According to LDA, CsLiTeBr6 (No. 149) has an average volume per atom of 35.4 Å^3/atom.
At the PBEsol+U+SOC level, LaRhH6 (No. 166) shows a harmonic average of the effective mass of holes over crystal directions of 0.397 m₀.
At the HSE06 level, CaAg2S2 (No. 139) shows a calculated direct band gap of 1.664 eV.
According to HSEsol, weberite-type Y3TaO7 (No. 20) has a calculated direct band gap of 5.470 eV.